Computed values

optPBE-vdW run on Tl2SBr5Cl (I4mm) (remark: doubtful: the cell and its end members may not have kept one structure) finished: excess enthalpy over a mechanical mixture of Fm-3m Tl2SCl6 and Fm-3m Tl2SBr6 = 2.363 meV/atom